Relaxed structures from a DFT study of B on C's site at the threading edge (a-type) dislocation in SiC (P63mc)

They can include metastable forms and reference structures, such as a clean host or a free molecule. Learned potentials proposed many of the starting structures, and made any amorphous part.

The host after the guest has left (240 C and 240 Si atoms), relaxed in r2SCAN:
480
Lattice="13.9724 -16.1839 0.0157 16.7774 16.1839 -0.0009 0 0 10.0766" pbc="T T T"
Si 14.807 -13.962 0.015
Si 13.475 -11.266 0.014
Si 10.408 -11.244 0.021
Si 8.991 -8.576 0.015
Si 12.029 -8.591 0.011
Si 7.484 -5.974 0.01
Si 3.008 -3.271 0.009
Si 8.903 -3.328 0.008
Si 24.575 -3.056 0.016
Si 26.5 -0.412 0.029
Si 29.593 -0.443 0.019
Si 23.335 -0.306 0.042
Si 19.111 -0.25 0.04
Si 4.047 2.111 0.011
Si 7.655 2.101 0.018
Si 25.445 2.301 0.033
Si 28.477 2.25 0.021
Si 19.833 2.537 0.032
Si 24.174 5.044 0.025
Si 21.184 5.193 0.028
Si 19.652 7.724 0.009
Si 22.727 7.683 0.014
Si 21.201 10.246 0.007
Si 18.173 10.343 0.004
Si 16.811 13.044 0.004
Si 13.748 13.074 0.003
Si 4.803 -0.772 0.078
Si 7.109 -0.798 0.11
Si 22.53 2.502 0.069
C 18.808 -0.103 1.794
C 16.847 2.409 1.834
C 14.835 -13.966 1.905
C 10.411 -11.261 1.905
C 13.485 -11.279 1.905
C 16.625 -11.311 1.908
C 8.988 -8.604 1.894
C 12.029 -8.611 1.898
C 15.112 -8.59 1.899
C 18.233 -8.561 1.903
C 21.333 -8.534 1.905
C 7.482 -6.011 1.881
C 10.498 -5.967 1.889
C 13.525 -5.908 1.891
C 16.615 -5.844 1.89
C 22.9 -5.751 1.905
C 19.758 -5.717 1.906
C 5.956 -3.474 1.851
C 8.903 -3.362 1.884
C 3.02 -3.266 1.891
C 11.847 -3.226 1.889
C 14.879 -3.17 1.882
C 18.013 -3.055 1.877
C 24.616 -3.081 1.913
C 21.379 -2.941 1.903
C 7.284 -0.754 1.937
C 4.669 -0.684 1.926
C 1.831 -0.493 1.878
C 10.022 -0.543 1.877
C 12.949 -0.457 1.871
C 15.929 -0.397 1.851
C 26.525 -0.421 1.915
C 29.586 -0.446 1.905
C 23.421 -0.334 1.926
C 4.105 2.098 1.897
C 7.512 2.062 1.9
C 10.784 2.216 1.882
C 28.494 2.245 1.908
C 13.887 2.296 1.862
C 25.457 2.29 1.916
C 19.779 2.536 1.93
C 5.821 4.819 1.89
C 8.982 4.89 1.894
C 12.11 4.974 1.88
C 15.164 5.037 1.869
C 24.171 5.005 1.9
C 18.168 5.097 1.872
C 21.18 5.133 1.894
C 22.722 7.646 1.889
C 10.473 7.675 1.888
C 13.568 7.698 1.882
C 16.617 7.713 1.881
C 19.653 7.691 1.885
C 21.2 10.214 1.88
C 18.178 10.329 1.886
C 12.059 10.386 1.888
C 15.141 10.375 1.886
C 16.817 13.031 1.89
C 13.765 13.06 1.893
C 22.505 2.42 1.987
Si 18.375 1.525 2.439
Si 13.197 -14.862 2.535
Si 11.908 -12.166 2.537
Si 15.012 -12.183 2.527
Si 10.492 -9.498 2.534
Si 13.56 -9.495 2.529
Si 16.669 -9.49 2.524
Si 19.79 -9.503 2.521
Si 8.996 -6.864 2.528
Si 5.947 -6.819 2.529
Si 12.026 -6.84 2.525
Si 15.093 -6.784 2.52
Si 18.212 -6.704 2.52
Si 21.323 -6.67 2.526
Si 4.448 -4.25 2.519
Si 7.454 -4.293 2.518
Si 10.418 -4.212 2.52
Si 13.409 -4.119 2.515
Si 16.507 -4.027 2.509
Si 26.14 -4.009 2.537
Si 22.965 -3.929 2.538
Si 19.707 -3.83 2.53
Si 5.97 -1.774 2.511
Si 8.72 -1.614 2.518
Si 3.186 -1.504 2.536
Si 11.56 -1.437 2.51
Si 14.537 -1.376 2.491
Si 24.903 -1.306 2.548
Si 28.001 -1.349 2.54
Si 17.618 -1.243 2.452
Si 5.722 0.968 2.468
Si 9.296 1.182 2.497
Si 2.365 1.256 2.508
Si 12.45 1.317 2.496
Si 26.901 1.348 2.545
Si 15.484 1.38 2.479
Si 4.21 3.916 2.499
Si 7.425 3.898 2.495
Si 10.601 4.019 2.5
Si 13.691 4.084 2.498
Si 25.63 4.062 2.543
Si 16.702 4.154 2.493
Si 19.688 4.272 2.529
Si 8.931 6.727 2.51
Si 12.04 6.776 2.509
Si 15.104 6.806 2.51
Si 18.133 6.833 2.519
Si 21.18 6.849 2.534
Si 24.223 6.752 2.536
Si 19.665 9.415 2.525
Si 10.481 9.496 2.514
Si 13.59 9.482 2.516
Si 16.642 9.467 2.52
Si 15.259 12.145 2.522
Si 18.267 12.079 2.524
Si 17.06 14.806 2.521
Si 21.812 -1.229 2.631
Si 23.894 1.422 2.561
Si 22.63 4.202 2.552
Si 21.052 1.539 2.861
C 20.789 -0.205 3.83
C 5.956 -1.861 4.329
C 13.234 -14.864 4.435
C 11.927 -12.172 4.432
C 15.029 -12.185 4.428
C 10.499 -9.507 4.426
C 13.569 -9.501 4.425
C 16.676 -9.49 4.427
C 19.794 -9.514 4.431
C 9.001 -6.873 4.412
C 12.026 -6.852 4.417
C 5.947 -6.821 4.409
C 15.091 -6.789 4.42
C 18.219 -6.704 4.428
C 21.329 -6.673 4.433
C 4.442 -4.275 4.391
C 7.456 -4.322 4.394
C 10.415 -4.238 4.403
C 13.389 -4.133 4.41
C 16.492 -4.033 4.414
C 26.162 -4.01 4.438
C 19.733 -3.798 4.436
C 8.753 -1.693 4.398
C 3.231 -1.524 4.41
C 11.531 -1.463 4.405
C 14.515 -1.393 4.389
C 28.056 -1.354 4.435
C 17.607 -1.266 4.35
C 24.976 -1.295 4.441
C 5.655 1.056 4.413
C 9.275 1.181 4.414
C 2.398 1.262 4.419
C 12.417 1.308 4.401
C 26.914 1.348 4.44
C 15.486 1.374 4.383
C 23.835 1.436 4.448
C 18.475 1.584 4.359
C 4.213 3.927 4.41
C 7.416 3.873 4.41
C 10.59 4.009 4.405
C 13.68 4.071 4.398
C 16.705 4.149 4.39
C 25.641 4.057 4.438
C 19.691 4.321 4.403
C 22.651 4.253 4.425
C 8.926 6.714 4.413
C 12.036 6.768 4.409
C 15.103 6.797 4.404
C 18.128 6.839 4.405
C 24.232 6.76 4.423
C 21.181 6.87 4.411
C 19.661 9.412 4.403
C 10.483 9.493 4.419
C 13.597 9.476 4.413
C 16.647 9.465 4.408
C 15.283 12.139 4.414
C 18.284 12.072 4.404
C 17.112 14.793 4.416
C 22.976 -3.911 4.451
C 21.916 -1.105 4.487
Si 19.013 -0.141 4.813
Si 16.633 -11.312 5.041
Si 12.037 -8.616 5.049
Si 15.116 -8.591 5.043
Si 18.237 -8.565 5.041
Si 21.335 -8.543 5.043
Si 7.482 -6.023 5.047
Si 10.497 -5.979 5.045
Si 13.519 -5.913 5.039
Si 16.61 -5.84 5.036
Si 19.764 -5.718 5.04
Si 5.954 -3.517 5.048
Si 8.897 -3.416 5.047
Si 3.046 -3.278 5.038
Si 11.824 -3.239 5.035
Si 14.852 -3.169 5.025
Si 17.989 -3.026 5.021
Si 4.79 -0.698 5.002
Si 12.917 -0.474 5.029
Si 15.943 -0.407 4.996
Si 7.509 2.021 5.034
Si 4.105 2.114 5.022
Si 10.773 2.209 5.026
Si 13.887 2.277 5.018
Si 16.899 2.388 5.016
Si 19.842 2.624 5.038
Si 5.822 4.809 5.027
Si 8.977 4.867 5.02
Si 12.105 4.96 5.022
Si 15.163 5.019 5.023
Si 18.152 5.106 5.042
Si 10.473 7.663 5.029
Si 13.57 7.687 5.031
Si 16.614 7.711 5.036
Si 19.646 7.697 5.045
Si 21.197 10.207 5.045
Si 18.185 10.328 5.039
Si 12.071 10.381 5.037
Si 15.153 10.37 5.038
Si 16.85 13.025 5.04
Si 13.801 13.058 5.041
Si 14.864 -13.969 5.052
Si 10.43 -11.265 5.061
Si 13.503 -11.283 5.05
Si 8.998 -8.601 5.054
Si 22.907 -5.751 5.053
Si 24.651 -3.073 5.061
Si 21.428 -2.905 5.077
Si 7.268 -1.017 5.097
Si 9.967 -0.56 5.057
Si 1.911 -0.5 5.06
Si 29.652 -0.452 5.062
Si 26.595 -0.425 5.065
Si 23.532 -0.325 5.09
Si 28.521 2.241 5.061
Si 25.457 2.299 5.079
Si 22.481 2.548 5.072
Si 24.195 5.031 5.07
Si 21.179 5.17 5.059
Si 22.723 7.653 5.053
C 19.009 -0.32 6.761
C 14.856 -13.966 6.946
C 10.429 -11.251 6.946
C 13.496 -11.272 6.94
C 16.624 -11.306 6.936
C 9.001 -8.581 6.934
C 12.035 -8.599 6.936
C 15.113 -8.586 6.936
C 18.235 -8.572 6.94
C 21.336 -8.544 6.942
C 7.485 -5.996 6.922
C 10.493 -5.947 6.927
C 13.519 -5.899 6.929
C 16.614 -5.845 6.933
C 19.756 -5.733 6.939
C 5.953 -3.496 6.909
C 3.04 -3.277 6.907
C 8.87 -3.347 6.914
C 11.815 -3.219 6.92
C 14.861 -3.165 6.918
C 18.005 -3.063 6.92
C 5.132 -0.781 6.877
C 6.772 -0.806 6.888
C 2.034 -0.506 6.942
C 9.809 -0.547 6.934
C 12.877 -0.467 6.915
C 29.678 -0.45 6.949
C 15.922 -0.42 6.88
C 4.104 2.117 6.926
C 7.591 2.092 6.931
C 10.809 2.229 6.921
C 28.526 2.245 6.949
C 13.898 2.289 6.906
C 16.901 2.362 6.892
C 22.608 2.548 6.924
C 19.787 2.572 6.893
C 5.832 4.8 6.928
C 9.001 4.902 6.916
C 12.121 4.983 6.914
C 15.178 5.029 6.911
C 18.171 5.111 6.921
C 24.199 5.051 6.949
C 21.184 5.178 6.927
C 10.475 7.683 6.924
C 13.574 7.703 6.921
C 16.619 7.723 6.92
C 19.648 7.714 6.92
C 22.725 7.675 6.928
C 21.197 10.226 6.918
C 18.182 10.34 6.919
C 12.058 10.396 6.931
C 15.149 10.384 6.925
C 16.847 13.034 6.923
C 13.782 13.066 6.93
C 22.885 -5.734 6.952
C 24.606 -3.064 6.957
C 21.327 -2.876 6.967
C 26.603 -0.42 6.955
C 23.578 -0.332 6.961
C 25.496 2.299 6.961
Si 18.134 -4.876 7.549
Si 4.579 -2.49 7.548
Si 13.26 -2.255 7.549
Si 16.335 -2.196 7.538
Si 19.517 -2.053 7.523
Si 14.312 0.507 7.536
Si 17.332 0.576 7.48
Si 20.127 0.868 7.527
Si 9.135 3.093 7.549
Si 12.297 3.189 7.542
Si 15.344 3.247 7.535
Si 7.392 5.777 7.548
Si 10.529 5.86 7.546
Si 13.626 5.913 7.546
Si 16.517 -13.108 7.571
Si 13.346 -13.05 7.575
Si 11.983 -10.37 7.574
Si 15.078 -10.388 7.567
Si 18.228 -10.427 7.564
Si 8.959 -10.314 7.583
Si 7.49 -7.708 7.573
Si 10.519 -7.702 7.57
Si 13.564 -7.689 7.564
Si 16.66 -7.665 7.56
Si 19.777 -7.605 7.561
Si 22.881 -7.587 7.567
Si 5.957 -5.178 7.568
Si 8.963 -5.092 7.569
Si 11.968 -5.003 7.56
Si 15.023 -4.961 7.553
Si 24.493 -4.866 7.571
Si 21.315 -4.771 7.571
Si 7.342 -2.542 7.57
Si 10.248 -2.327 7.56
Si 26.259 -2.194 7.579
Si 23.082 -2.083 7.586
Si 3.756 0.343 7.568
Si 8.092 0.339 7.582
Si 0.558 0.446 7.565
Si 11.243 0.451 7.556
Si 25.165 0.531 7.603
Si 28.208 0.476 7.583
Si 22.34 0.842 7.577
Si 5.841 2.93 7.566
Si 27.058 3.169 7.584
Si 24.112 3.32 7.596
Si 18.276 3.372 7.552
Si 21.196 3.489 7.603
Si 16.65 5.969 7.556
Si 19.659 6.001 7.572
Si 22.714 5.966 7.584
Si 21.189 8.516 7.568
Si 12.026 8.595 7.552
Si 15.102 8.611 7.555
Si 18.142 8.597 7.56
Si 19.728 11.163 7.56
Si 13.637 11.285 7.557
Si 16.704 11.265 7.558
Si 18.423 13.904 7.559
Si 15.381 13.96 7.56
C 5.961 -5.15 9.439
C 4.521 -2.477 9.43
C 7.398 -2.501 9.436
C 10.296 -2.304 9.448
C 13.307 -2.24 9.446
C 16.381 -2.186 9.44
C 3.563 0.37 9.436
C 8.284 0.378 9.438
C 11.343 0.475 9.437
C 14.388 0.529 9.425
C 17.437 0.603 9.354
C 20.396 0.879 9.42
C 12.33 3.208 9.439
C 15.376 3.271 9.417
C 18.323 3.374 9.434
C 13.637 5.927 9.44
C 16.666 5.974 9.439
C 19.667 6.013 9.447
C 21.195 8.525 9.448
C 15.101 8.618 9.447
C 18.141 8.602 9.447
C 19.714 11.167 9.449
C 18.372 13.915 9.449
C 14.43 -15.725 9.465
C 16.486 -13.101 9.474
C 13.306 -13.042 9.471
C 11.965 -10.365 9.466
C 15.064 -10.384 9.469
C 18.226 -10.43 9.471
C 8.94 -10.317 9.465
C 7.49 -7.696 9.452
C 10.516 -7.698 9.458
C 13.563 -7.682 9.461
C 16.662 -7.664 9.462
C 19.776 -7.597 9.469
C 22.88 -7.581 9.471
C 8.978 -5.076 9.451
C 11.981 -4.989 9.455
C 15.038 -4.953 9.452
C 18.146 -4.874 9.452
C 24.479 -4.859 9.472
C 21.313 -4.771 9.477
C 26.208 -2.189 9.478
C 19.568 -2.053 9.455
C 23.024 -2.091 9.487
C 25.028 0.542 9.493
C 28.121 0.485 9.474
C 22.029 0.842 9.459
C 5.843 2.889 9.464
C 9.164 3.11 9.456
C 27.015 3.177 9.473
C 24.063 3.304 9.484
C 21.2 3.522 9.462
C 7.392 5.779 9.456
C 10.538 5.873 9.45
C 22.716 5.974 9.457
C 12.024 8.604 9.45
C 13.619 11.293 9.453
C 16.688 11.274 9.452
C 15.332 13.968 9.454
Si 16.022 -0.384 10.043
Si 16.937 2.359 10.029
Si 16.608 -11.302 10.087
Si 15.109 -8.579 10.082
Si 18.232 -8.568 10.08
Si 21.334 -8.537 10.082
Si 10.501 -5.939 10.084
Si 13.531 -5.886 10.077
Si 16.622 -5.834 10.071
Si 19.749 -5.735 10.081
Si 22.882 -5.734 10.082
Si 5.953 -3.432 10.066
Si 11.852 -3.199 10.078
Si 14.898 -3.145 10.068
Si 18.036 -3.046 10.06
Si 21.304 -2.9 10.069
Si 1.903 -0.496 10.072
Si 9.947 -0.522 10.076
Si 12.963 -0.446 10.064
Si 10.86 2.242 10.067
Si 13.946 2.303 10.051
Si 5.83 4.798 10.067
Si 9.015 4.915 10.07
Si 12.139 4.993 10.063
Si 15.194 5.037 10.06
Si 18.192 5.108 10.075
Si 10.48 7.689 10.068
Si 13.576 7.71 10.069
Si 16.623 7.724 10.075
Si 12.049 10.403 10.072
Si 15.138 10.389 10.076
